First-principles data

bare tungsten(110), reaction HfCl4 → HfCl3* + Cl* at a full inhibitor layer of butanal (bound by butanal → C4H7O* + ½ H2; 4.0 per nm²), less one molecule per cell,, 1.48 nm² cell, gas at 10 Pa by transition-state theory on optB88-vdW//r2SCAN+rVV10 (remark: not checked against measurements; the product can fall back, so it assumes a further step that takes 1 s; with estimated vibrations) => base-10 logarithm of the per-site net rate in s⁻¹ at 150 °C, assuming no competing reactions 2.6, base-10 logarithm of the per-site net rate in s⁻¹ at 250 °C, assuming no competing reactions 2.2, base-10 logarithm of the per-site net rate in s⁻¹ at 350 °C, assuming no competing reactions 1.9
amorphous SiO₂ film surface with an areal OH density of 4.1/nm², reaction O-[C6H15Si]* + HfCp(NMe2)3 → O-Hf(C5H5)(NMe2)2* + [C6H15Si]NMe2 (HfCp(NMe2)3 = (cyclopentadienyl)tris(dimethylamido)hafnium) at a full inhibitor layer of butyl(dimethylamino)dimethylsilane (bound by SiMe2(nBu)(NMe2) + H* → SiC6H15* + C2H7N; 2.1 per nm²), less one molecule per cell,, 1.45 nm² cell, gas at 10 Pa by transition-state theory on ωB97M-V//r2SCAN+rVV10 (remark: not checked against measurements; from a constrained structure, not a true saddle; one patch of a glass that a learned potential made; the separated products may be too high; the slab has a lower form; with estimated vibrations) => base-10 logarithm of the per-site net rate in s⁻¹ at 150 °C, assuming no competing reactions -10.7, base-10 logarithm of the per-site net rate in s⁻¹ at 250 °C, assuming no competing reactions -9.3, base-10 logarithm of the per-site net rate in s⁻¹ at 350 °C, assuming no competing reactions -8.4
a-Si₃N₄ surface bearing 4.3 NH₂ groups and 4.3 NH groups per nm², reaction N-H* + HfCp(NMe2)3 → N-Hf(C5H5)(NMe2)2* + HNMe2 (HfCp(NMe2)3 = (cyclopentadienyl)tris(dimethylamido)hafnium) at a full inhibitor layer of butyltrihydroxysilane (bound by Si(nBu)(OH)3 + NH2* → SiC4H11O3* + NH3; 3.4 per nm²), less one molecule per cell,, 1.16 nm² cell, gas at 10 Pa by transition-state theory on rev-vdW-DF2//r2SCAN+rVV10 (remark: not checked against measurements; an unconfirmed saddle; its edge-sharing tetrahedra may be unusually reactive; one patch of a glass that a learned potential made; the reference layer relaxed to a lower form; the slab has a lower form; with estimated vibrations) => base-10 logarithm of the per-site net rate in s⁻¹ at 150 °C, assuming no competing reactions -22.6, base-10 logarithm of the per-site net rate in s⁻¹ at 250 °C, assuming no competing reactions -19.1, base-10 logarithm of the per-site net rate in s⁻¹ at 350 °C, assuming no competing reactions -16.7
bare Ru(0001), reaction [C2H5O]* + Ru(tmm)(CO)3 → [C2H5O]Ru(tmm)(CO)2* + CO (Ru(tmm)(CO)3 = tricarbonyl(trimethylenemethane)ruthenium) at a full inhibitor layer of ethanol (bound by EtOH → C2H5O* + ½ H2; 5.7 per nm²), 1.57 nm² cell, gas at 10 Pa by transition-state theory on optB88-vdW//r2SCAN+rVV10 (remark: not checked against measurements; from a constrained structure, not a true saddle; the final products' energy is unknown; with estimated vibrations) => base-10 logarithm of the per-site net rate in s⁻¹ at 150 °C, assuming no competing reactions -39.8, base-10 logarithm of the per-site net rate in s⁻¹ at 250 °C, assuming no competing reactions -32.4, base-10 logarithm of the per-site net rate in s⁻¹ at 350 °C, assuming no competing reactions -27.4
amorphous Al₂O₃ film surface with an areal OH density of 7.2/nm², reaction [C4H9O3P]H* + Hf(NMe2)4 → [C4H9O3P]Hf(NMe2)3* + HNMe2 (Hf(NMe2)4 = tetrakis(dimethylamido)hafnium) at a full inhibitor layer of butylphosphonic acid (bound by BuPO3H2 + OH* → PC4H10O3* + H2O; 5.4 per nm²), less one molecule per cell,, 1.11 nm² cell, gas at 10 Pa by transition-state theory on ωB97M-V//r2SCAN+rVV10 (remark: not checked against measurements; an upper limit; one patch of a glass that a learned potential made; the reference layer relaxed to a lower form; the slab has a lower form; with estimated vibrations) => base-10 logarithm of the per-site net rate in s⁻¹ at 150 °C, assuming no competing reactions 4.1, base-10 logarithm of the per-site net rate in s⁻¹ at 250 °C, assuming no competing reactions 4.1, base-10 logarithm of the per-site net rate in s⁻¹ at 350 °C, assuming no competing reactions 4.0